DFT results

r²SCAN molecular dynamics run on initially clean Cu(100) with 1.0 Cl atoms added per nm², recoil ejection of CuCl from the surface, kick along the outward normal to the group CuCl as a whole with ligands that it shared with its neighbours, which has 8 Cu-Cu and 3 Cl-Cu bonds to the surface and whose Cu lies 1.67 Å below the highest atom, 1.01 nm² cell at 0 K, one trajectory after a recoil of 5.193 eV finished: gain in potential energy (at 186.65 fs) = 4.19 eV
r²SCAN+rVV10 run on bare (100)-oriented germanium surface with asymmetric dimers in a primitive (2×2) pattern, Cl atom (in Cl3Si; bonded to Si; one of 3 alike) of the adsorbed product of the step SiCl3* → SiCl2* + Cl* (earlier: Si2Cl6 dissociates at its bond to SiCl3; SiCl3 = trichlorosilyl), coverage 0.78 per nm² (remark: the product may have lower forms) finished: bond length Cl-Si = 2.07 Å, height above the adsorbate-free surface's top heavy atom = 1.7 Å